{"formula": "AlAu3CuGa3Te8", "sg": "P2, No. 3", "xc": "r2SCAN+rVV10", "bulk modulus B [GPa]": 25}
{"formula": "BeNbTe", "sg": "Cmcm, No. 63", "xc": "r2SCAN+rVV10", "bulk modulus B [GPa]": 53}
{"formula": "As7LiNa6S14Sc14", "sg": "P-3, No. 147", "xc": "r2SCAN+rVV10", "bulk modulus B [GPa]": 66}
{"formula": "As12Ga4K3MgMn12Na3Te4", "sg": "P-3m1, No. 164", "xc": "DFT (r2SCAN)", "bulk modulus B [GPa]": 36}
{"formula": "Sc6Zr2HC6O", "sg": "Fm-3m, No. 225", "xc": "DFT (PBEsol)", "bulk modulus B [GPa]": 181}
{"formula": "Fe5Mn3O12", "sg": "R-3, No. 148", "xc": "r2SCAN+U", "bulk modulus B [GPa]": 185}
{"formula": "MgHf3B4C2", "sg": "R-3m", "xc": "DFT (PBEsol)", "bulk modulus B [GPa]": 206}
{"formula": "AsKZn", "sg": "P-6m2, No. 187", "xc": "r2SCAN+rVV10", "bulk modulus B [GPa]": 38}